Calculated properties

When Si substituting for As in CaCu2As2 (P-3m1) (1 in 18) is calculated with LDA (remark: doubtful: it includes the strain energy of another functional's geometry), the substitutional energy is 0.91 eV.
When the (010) surface of ZrPdGe (P21/m) (3.9 Å film) is calculated with r²SCAN, the calculated band gap is 0.21 eV.
When a Sn-on-Se substitution (site 1 of 2) in ε-GaSe (sublattice concentration 1/16) is calculated with SevenNet-l3i5+D3(BJ) (machine-learned potential), the substitutional energy is 1.85 eV.
We ran mBEEF on the Rb2HgGeSe4(100) surface (I-4) (7.7 Å thin film) (remark: doubtful: it includes the strain energy of another functional's geometry) and found that its surface energy is 0.16 J/m2.
When a neutral In vacancy (next to 1 Ge and 2 In) in Ba3In4Ge2 (C2/m) (27-atom cell) is calculated with optB88-vdW, the DOS near E_F (about ±0.4 eV) is 0.388 states/eV per atom.
We ran HSE06 on a S-on-O substitution (site 2 of 3) in huntite (CaMg3C4O12) (sublattice concentration 1/24) and found that its substitutional energy is 4.32 eV.
When a Ti-on-vanadium substitution (site 3 of 3) in Hf2Ta2V3C7 (R3m) (11.1% Ti doping) is calculated with PBEsol, the DOS near E_F (about ±0.4 eV) is 0.365 states/eV per atom.
When the TiGeO4(100) surface (I-4m2) (5.6 Å thin film) is calculated with LDA (remark: doubtful: it includes the strain energy of another functional's geometry), the surface energy is 0.95 J/m2.
We ran MS1 on Pd7GaAs2 (I4/mmm) and found that its DOS near E_F (about ±0.4 eV) is 0.339 states/eV per atom.
We ran PET-OMat-S (machine-learned potential) on a neutral In vacancy (site 2 of 5) in MgIn12Sn3 (P4/mmm) (32-atom cell, chemical potentials of the pure elements) (remark: doubtful: it relaxed to a cell whose proportions differ from the given one's by over 8%) and found that its E_f is 0.27 eV.
We ran PBEsol on Ti substituting for Sc in rock-salt ScN (Fm-3m) (1 in 16) and found that its DOS near E_F (about ±0.4 eV) is 0.078 states/eV per atom.
When the MgLaPd4In2(11-20) surface (R-3m) (9.1 Å thin film) is calculated with r²SCAN, the mean distance to the closest neighbouring atom is 2.731 Å, the separation of the film's two opposite outermost atomic planes is 7.075 Å and the minimum distance between any two atoms is 2.660 Å.
We ran LDA on the Cs2IrCl4Br2(100) surface (I4/mmm) (14.8 Å thin film) and found that its magnetization M is 0.11 μ_B/atom.
When the Cd2P3I(010) surface (C2/c) (13.9 Å thin film) is calculated with HSEsol (remark: doubtful: it includes the strain energy of another functional's geometry), the surface energy is 0.84 J/m2.
When a neutral Ti vacancy in ZnTiN2 (I-42d) (40-atom supercell) is calculated with HSE06, the calculated occupied-unoccupied gap is 1.364 eV, the total spin magnetic moment of the cell is 4 μ_B and the largest local spin magnetic moment μ_spin is 0.662 μ_B.
We ran r²SCAN on CoNi2Zn (I4/mmm) and found that its unit-cell parameter a is 3.605 Å and its lattice constant c is 6.901 Å.
We ran rVV10 on MgTi5Ni6 (C2/m) and found that its DOS near E_F (about ±0.4 eV) is 1.079 states/eV per atom.
When MgZnIn (P-6m2) is calculated with PBEsol, the volume per atom is 20.2 Å³ per atom.
When a neutral O vacancy (next to 1 Ge, 1 Hf and 1 Sn) in HfSn2GeO8 (Immm) (24-atom supercell) is calculated with r²SCAN, the optical absorption threshold at 10 per micron is 2.640 eV, the reflectance (589 nm) is 15.54 %, the index of refraction at 589 nm is 2.301, the Im(ñ) at 589 nm is 0.000, the index of refraction at 193 nm is 2.294 and the Im(ñ) at 193 nm is 0.690.
We ran r²SCAN on Ge substituting for Sb in SbFeO2F2 (C2/c) (1 in 6) (remark: doubtful) and found that its total spin magnetic moment of the cell is 0.023 μ_B and its largest local spin magnetic moment μ_spin is 4.084 μ_B.
When a neutral N vacancy (next to 2 Mo and 4 Nb) in NbMoN2 (Pmma) (32-atom supercell) is calculated with r²SCAN, the DOS near E_F (about ±0.4 eV) is 0.415 states/eV per atom.
When BaBi2O4 (C2/m) is calculated with DD-PBE0, the calculated band gap is 3.83 eV.
We ran r2SCAN+SOC on neutral Pt on the Zr site in MgZr2Pt2 (P4/mbm) (30-atom cell, chemical potentials of the pure elements) (remark: doubtful: it includes the strain energy of another functional's geometry) and found that its E_f is 1.49 eV.
When the TaAu(110) surface (P4/mmm) (12.2 Å thin film) is calculated with r²SCAN, the mean distance to the closest neighbouring atom is 2.833 Å, the separation of the film's two opposite outermost atomic planes is 10.12 Å and the minimum distance between any two atoms is 2.773 Å.